Calculated properties

WMoO<sub>6</sub>, 2D slab, +2% uniaxial strain in its plane, at right angles to a shortest lattice vector; PET-OMAD-S (machine-learned potential); E(ε) − E(0): 2.634 meV atom⁻¹; uniaxial stress as force per unit width (positive for tension): 2.095 N/m
SnSi5 [P3m1], +1% biaxial strain in the (0001) plane, other dimensions held; GFN1-xTB (tight binding); E(ε) − E(0): 2.443 meV atom⁻¹; mean in-plane stress (negative in compression): 1.642 GPa
RbAu<sub>3</sub>PI [P3m1], +3% shear strain between [11-20] and [0001]; DFT (PBEsol); E(ε) − E(0): 0.897 meV atom⁻¹; shear stress: 0.309 GPa
Mg4SSeTe2 [P-42m], +1% biaxial strain in the (001) plane; DFT (PBEsol); E(ε) − E(0): 0.633 meV atom⁻¹; mean in-plane stress (negative in compression): 0.354 GPa
TaMoGeSi<sub>3</sub> [Amm2], -1.5% biaxial strain in the (001) plane; PET-OMAD-S (machine-learned potential); E(ε) − E(0): 7.524 meV atom⁻¹; mean in-plane stress (negative in compression): -5.772 GPa
SnGe<sub>3</sub>Se<sub>4</sub> [Pm], -3.6% uniaxial strain along [010], other dimensions held; rev-vdW-DF2; E(ε) − E(0): 8.869 meV atom⁻¹; applied uniaxial stress (σ > 0 for tension): -3.235 GPa
In<sub>5</sub>AlN<sub>6</sub> [P-4m2], +2.25% biaxial strain in the (001) plane, other dimensions held; DFT (PBEsol); E(ε) − E(0): 12.76 meV atom⁻¹; mean in-plane stress (negative in compression): 6.434 GPa
L12 Fe<sub>3</sub>Pt [Pm-3m], +1.2% biaxial strain in the (001) plane; MEAM (force field); E(ε) − E(0): 1.372 meV atom⁻¹; mean in-plane stress (negative in compression): 1.358 GPa
Pb2HfTiO6 [I4/m], +1.6% biaxial strain in the (001) plane, other dimensions held; PET-MAD-S 1.6+D3(BJ) (machine-learned potential); E(ε) − E(0): 7.830 meV atom⁻¹; mean in-plane stress (negative in compression): 5.857 GPa
GeSi<sub>3</sub>C<sub>3</sub>Sn [C2], +4.5% biaxial strain in the (001) plane; PET-OMAD-S (machine-learned potential); E(ε) − E(0): 44.75 meV atom⁻¹; mean in-plane stress (negative in compression): 10.91 GPa
InGa<sub>3</sub>N<sub>4</sub> [P3m1], +1% biaxial strain in the (0001) plane, other dimensions held; PET-OMAD-S (machine-learned potential); E(ε) − E(0): 2.863 meV atom⁻¹; mean in-plane stress (negative in compression): 3.654 GPa
LaPt<sub>5</sub> [P6/mmm], -1.5% biaxial strain in the (0001) plane; DFT (PBE); E(ε) − E(0): 9.060 meV atom⁻¹; mean in-plane stress (negative in compression): -5.185 GPa